First-principles data

With DFT-r2SCAN, we obtain for IrSi2 (Cmce) an elastic constant (C11) of 343 GPa, an elastic constant (C12) of 153 GPa, an elastic constant (C13) of 154 GPa, an elastic constant (C22) of 333 GPa, an elastic constant (C23) of 154 GPa and an elastic constant (C33) of 332 GPa. With DFT-r2SCAN, we obtain for ZnPd2Zr (#59) an elastic constant (C11) of 251 GPa, an elastic constant (C12) of 91.1 GPa, an elastic constant (C13) of 129 GPa, an elastic constant (C22) of 250 GPa, an elastic constant (C23) of 121 GPa and an elastic constant (C33) of 243 GPa. Calculations on Al3Cu2Ca2 (#12) with DFT-r2SCAN yield an elastic constant (C44) of 67.0 GPa, an elastic constant (C55) of 35.6 GPa, an elastic constant (C66) of 35.6 GPa, an elastic constant (C15) of -2.1 GPa, an elastic constant (C25) of 4.5 GPa and an elastic constant (C35) of 15.6 GPa. With DFT-r2SCAN, we obtain for BiRh7 (#225) an elastic constant (C11) of 344 GPa, an elastic constant (C12) of 184 GPa and an elastic constant (C44) of 143 GPa. With DFT-r2SCAN, we obtain for InNb3P6O24 (#146) an elastic constant (C15) of 0.5 GPa. Calculations on NbN (#109) with DFT-r2SCAN yield an elastic constant (C11) of 726 GPa, an elastic constant (C12) of 151 GPa, an elastic constant (C13) of 147 GPa, an elastic constant (C33) of 645 GPa, an elastic constant (C44) of 221 GPa and an elastic constant (C66) of 238 GPa. With DFT-r2SCAN, we obtain for Sr2MgPd4Zn3 (P-4m2) an elastic constant (C11) of 108 GPa, an elastic constant (C12) of 47.5 GPa, an elastic constant (C13) of 67.9 GPa, an elastic constant (C33) of 106 GPa, an elastic constant (C44) of 27.8 GPa and an elastic constant (C66) of 26.2 GPa. Calculations on RhPSe (#198) with DFT-r2SCAN yield an elastic constant (C11) of 346 GPa, an elastic constant (C12) of 65.5 GPa and an elastic constant (C44) of 85.6 GPa. Calculations on AlB2-type MgB2 with DFT-r2SCAN yield an elastic constant (C11) of 447 GPa, an elastic constant (C12) of 52.7 GPa, an elastic constant (C13) of 33.2 GPa, an elastic constant (C33) of 282 GPa and an elastic constant (C44) of 75.3 GPa. Calculations on MgRh2RuO6 (R3) with DFT-r2SCAN yield an elastic constant (C11) of 307 GPa, an elastic constant (C12) of 168 GPa, an elastic constant (C13) of 177 GPa, an elastic constant (C33) of 279 GPa, an elastic constant (C44) of 127 GPa and an elastic constant (C14) of -15.7 GPa. With r²SCAN+rVV10, we obtain for VMn2Se3 (#11) an elastic constant (C11) of 38.6 GPa, an elastic constant (C12) of 18.3 GPa, an elastic constant (C13) of 19.8 GPa, an elastic constant (C22) of 52.2 GPa, an elastic constant (C23) of 23.1 GPa and an elastic constant (C33) of 68.2 GPa. Calculations on Ga4La3Ge2 (#12) with DFT-r2SCAN yield an elastic constant (C46) of -3.8 GPa. With r²SCAN+rVV10, we obtain for MgSrBaP2 (#36) an elastic constant (C11) of 88.2 GPa, an elastic constant (C12) of 15.2 GPa, an elastic constant (C13) of 28.6 GPa, an elastic constant (C22) of 56.7 GPa, an elastic constant (C23) of 37.8 GPa and an elastic constant (C33) of 79.9 GPa. With DFT-r2SCAN, we obtain for PtAg3F7 (#8) an elastic constant (C46) of -3.7 GPa. With DFT-r2SCAN, we obtain for V2NbC (#63) an elastic constant (C11) of 471 GPa, an elastic constant (C12) of 156 GPa, an elastic constant (C13) of 158 GPa, an elastic constant (C22) of 410 GPa, an elastic constant (C23) of 175 GPa and an elastic constant (C33) of 451 GPa. Calculations on CsCO (I4/mmm) with DFT-r2SCAN (remark: elastically unstable) yield an elastic constant (C11) of 44.2 GPa, an elastic constant (C12) of 29.5 GPa, an elastic constant (C13) of 10.9 GPa, an elastic constant (C33) of 76.7 GPa, an elastic constant (C44) of -4.1 GPa and an elastic constant (C66) of 23.5 GPa. Calculations on VNi4Ga (C2/m) with DFT-r2SCAN yield an elastic constant (C11) of 313 GPa, an elastic constant (C12) of 194 GPa, an elastic constant (C13) of 127 GPa, an elastic constant (C22) of 271 GPa, an elastic constant (C23) of 177 GPa and an elastic constant (C33) of 308 GPa. Calculations on ScGa3Al2 (Cmmm) with DFT-r2SCAN yield an elastic constant (C11) of 108 GPa, an elastic constant (C12) of 67.3 GPa, an elastic constant (C13) of 60.2 GPa, an elastic constant (C22) of 120 GPa, an elastic constant (C23) of 68.8 GPa and an elastic constant (C33) of 122 GPa. Calculations on BiHgSb (#11) with r²SCAN+rVV10 yield an elastic constant (C44) of 14.0 GPa, an elastic constant (C55) of 8.7 GPa, an elastic constant (C66) of 4.1 GPa, an elastic constant (C15) of -1.2 GPa, an elastic constant (C25) of 0.0 GPa and an elastic constant (C35) of -9.1 GPa. With DFT-r2SCAN, we obtain for Pt2CuS4 (#10) an elastic constant (C44) of 38.3 GPa, an elastic constant (C55) of 36.2 GPa, an elastic constant (C66) of 50.9 GPa, an elastic constant (C15) of -2.9 GPa, an elastic constant (C25) of 3.3 GPa and an elastic constant (C35) of 13.2 GPa. Calculations on SmPtGe (Pnma) with DFT-r2SCAN yield an elastic constant (C44) of 73.3 GPa, an elastic constant (C55) of 61.5 GPa and an elastic constant (C66) of 48.1 GPa. With DFT-r2SCAN, we obtain for AlPt3V12 (#47) an elastic constant (C11) of 395 GPa, an elastic constant (C12) of 94.9 GPa, an elastic constant (C13) of 99.8 GPa, an elastic constant (C22) of 396 GPa, an elastic constant (C23) of 106 GPa and an elastic constant (C33) of 396 GPa. Calculations on FePdIrO6 (P-31c) with r²SCAN+U yield an elastic constant (C11) of 324 GPa, an elastic constant (C12) of 152 GPa, an elastic constant (C13) of 140 GPa, an elastic constant (C33) of 227 GPa, an elastic constant (C44) of 115 GPa and an elastic constant (C15) of -2.3 GPa. Calculations on Sc3PtGa2Al3 (P-62m) with DFT-r2SCAN yield an elastic constant (C11) of 202 GPa, an elastic constant (C12) of 49.5 GPa, an elastic constant (C13) of 70.3 GPa, an elastic constant (C33) of 210 GPa and an elastic constant (C44) of 99.4 GPa.